Simulation summary

We ran rev-vdW-DF2 on the decomposition of surface-bound HCOOH to surface-bound HCOO and H on Mo(110) with 10.7 coadsorbed O atoms per nm² (1.12 nm² cell) (remark: this method missed its lab check on clean surfaces' barriers; the layer has a lower arrangement that the search missed; counts from the reactant's rearranged layer; the top may be too high, as its layer is in a higher form than the reactant's; any barrier to entering the layer is left out) and found that its E$_{TS}$ − E(gas-phase reactant) is -0.13 eV.
When the CH$_3$CH(CH$_2$)CH$_3$ detachment step on Al–Ni-terminated NiAl(110) (Al(CH$_3$CH(CH$_2$)CH$_3$)2(acac)* → Al(CH$_3$CH(CH$_2$)CH$_3$)(acac)* + CH$_3$CH(CH$_2$)CH$_3$*) (acac: acetylacetonate) is calculated with RPBE//rev-vdW-DF2, the E$_{TS}$ − E(gas-phase reactant) is 2.04 eV.
When the reaction SiH3OC(CH3)(CHC(CH3)(O))* → SiH2OC(CH3)(CHC(CH3)(O))* + H* on Co/Si-terminated CoSi(100) is calculated with optB88-vdW//rev-vdW-DF2 (remark: the same calculation in rev-vdW-DF2 missed its lab check; it probably has a faster way to split), the E$_{TS}$ − E(gas-phase reactant) is -2.62 eV.
We ran r²SCAN+rVV10//rev-vdW-DF2 on the reaction Ru(acac)3* → Ru(CH3C(O)CC(CH3)O)(acac)2* + H* on Al-terminated RuAl(100) precovered with 1.2 acac per nm² (1.61 nm² cell, acac: acetylacetonate) (remark: the same calculation in rev-vdW-DF2 missed its lab check on clean surfaces' barriers; the barrier may be too high, as the path starts above the reactants' lowest state; any barrier to entering the layer is left out) and found that its E$_{TS}$ − E(gas-phase reactant) is -1.39 eV.
When I scission step SiI$_3$OC(CH$_3$)(CHC(CH$_3$)(O))* → SiI$_2$OC(CH$_3$)(CHC(CH$_3$)(O))* + I* on the Si termination of NiSi$_2$(111) is calculated with rev-vdW-DF2 (remark: this method missed its lab check), the E$_{TS}$ − E(gas-phase reactant) is -1.48 eV.
We ran RPBE//rev-vdW-DF2 on the reaction CH3CH2I* → CH3CHI* + H* on Cu(111) and found that its E$_{TS}$ − E(gas-phase reactant) is 1.96 eV.
We ran rev-vdW-DF2 on the reaction HCOOH* → COOH* + H* on Ru(0001) precovered with 1.3 (EtCp) per nm² (1.59 nm² cell) (remark: this method missed its lab check on clean surfaces' barriers; any barrier to entering the layer is left out) and found that its E$_{TS}$ − E(gas-phase reactant) is -0.60 eV.
When the reaction Si3H8* → SiH3SiH2* + SiH3* on Si-terminated C49-TiSi2(021) (axes a < c < b) is calculated with rev-vdW-DF2 (remark: this method missed its lab check; further bonds break past the saddle), the E$_{TS}$ − E(gas-phase reactant) is -0.85 eV.
When the step Al(Me-amd)Cl$_2$_ads → Al(Me-amd)Cl_ads + Cl_ads over Al/Sc-terminated Al$_3$Sc(111) (Me-amd: N,N'-dimethylacetamidinate) is calculated with r²SCAN+rVV10//rev-vdW-DF2 (remark: the same calculation in rev-vdW-DF2 missed its lab check; an earlier saddle may be higher; the top lies below the separated reactants or products), the E$_{TS}$ − E(gas-phase reactant) is -1.51 eV.
We ran r²SCAN+rVV10//rev-vdW-DF2 on the decomposition of MoCl$_5$* to MoCl$_4$* + Cl* over silicon-terminated tetragonal MoSi$_2$(112) with preadsorbed hydrogen (7.3 atoms/nm²) (1.24 nm² cell) (remark: the same calculation in rev-vdW-DF2 missed its lab check on clean surfaces' barriers; the surface itself rearranges; the layer rearranges into a higher form than its reference, and a lower one may exist) and found that its E$_{TS}$ − E(gas-phase reactant) is -2.17 eV.
When splitting of chemisorbed SiF$_2$I$_2$ into adsorbed SiF$_2$I and an iodine adatom on Si-terminated CoSi$_2$(111) is calculated with RPBE//rev-vdW-DF2, the E$_{TS}$ − E(gas-phase reactant) is 0.91 eV.
When the splitting of surface-bound C$_2$H$_2$ into 2 surface-bound CH fragments on rhodium(111) with a pre-existing boron coverage of 23.8 atoms per nm² (1.01 nm² cell) is calculated with optB88-vdW//rev-vdW-DF2 (remark: the same calculation in rev-vdW-DF2 missed its lab check on clean surfaces' barriers; the layer has a lower arrangement that the search missed; the surface itself rearranges; counts from the reactant's rearranged layer; the top may be too high, as its layer is in a higher form than the reactant's), the E$_{TS}$ − E(gas-phase reactant) is -2.42 eV.
We ran rev-vdW-DF2 on the reaction AlH2(Me-amd)* → AlH(Me-amd)* + H* on Al/Ir-terminated IrAl(110) (Me-amd: N,N'-dimethylacetamidinate) (remark: this method missed its lab check) and found that its E$_{TS}$ − E(gas-phase reactant) is -3.75 eV.
We ran r²SCAN+rVV10//rev-vdW-DF2 on the reaction AlHI2* → AlHI* + I* on Al/Rh-terminated RhAl(110) (remark: the same calculation in rev-vdW-DF2 missed its lab check) and found that its E$_{TS}$ − E(gas-phase reactant) is -3.29 eV.
When the reaction Al(CH3)3* → Al(CH3)2* + CH3* on Al-terminated θ-CuAl2(001) precovered with 2.2 hfac per nm² (1.83 nm² cell, hfac: hexafluoroacetylacetonate) is calculated with RPBE//rev-vdW-DF2 (remark: the surface itself rearranges; counts from the reactant's rearranged layer; the search may have missed a lower arrangement of the layer), the E$_{TS}$ − E(gas-phase reactant) is 1.51 eV.
When the reaction O2* → 2 O* on Ir(111) precovered with 1.2 (EtCp) per nm² (1.61 nm² cell) is calculated with RPBE//rev-vdW-DF2 (remark: any barrier to entering the layer is left out), the E$_{TS}$ − E(gas-phase reactant) is -0.70 eV.
When the fragmentation SiCl$_3$CH$_3$(a) → CH$_3$(a) + SiCl$_3$(a) on (210)-oriented TiSi with silicon termination (axis convention b < c < a) is calculated with RPBE//rev-vdW-DF2 (remark: a lower path, on which other bonds change too, may exist), the E$_{TS}$ − E(gas-phase reactant) is 2.58 eV.
When the reaction chd* → cyclo[CH2CHCHCHCHCH]* + H* on Al-terminated γ-TiAl(110) (chd: 1,3-cyclohexadiene) is calculated with RPBE//rev-vdW-DF2, the E$_{TS}$ − E(gas-phase reactant) is 1.21 eV.
When the reaction Ta((CH3)3CN)(N(CH3)2)3* → Ta((CH3)3CN)(N(CH3)2)2* + N(CH3)2* on Al-terminated Al3Ta(110) is calculated with RPBE//rev-vdW-DF2, the E$_{TS}$ − E(gas-phase reactant) is 0.77 eV.
When AlClI$_2$(ads) → AlClI(ads) + I(ads) on CoAl(110) with mixed Al/Co termination is calculated with rev-vdW-DF2 (remark: this method missed its lab check), the E$_{TS}$ − E(gas-phase reactant) is -3.38 eV.
When the surface step SiI$_3$OC(CH$_3$)(CHC(CH$_3$)(O))* → SiI$_2$OC(CH$_3$)(CHC(CH$_3$)(O))* + I* on the Ni/Si-terminated NiSi(111) surface is calculated with r²SCAN+rVV10//rev-vdW-DF2 (remark: the same calculation in rev-vdW-DF2 missed its lab check; the barrier may be too low, as DFT didn't follow the whole path), the E$_{TS}$ − E(gas-phase reactant) is -2.58 eV.
When the Co(CO)$_4$* fragmentation step giving Co(CO)$_3$* + CO* on an Co(0001) slab is calculated with RPBE//rev-vdW-DF2 (remark: it probably has a faster way to split; further bonds break past the saddle), the E$_{TS}$ − E(gas-phase reactant) is -1.02 eV.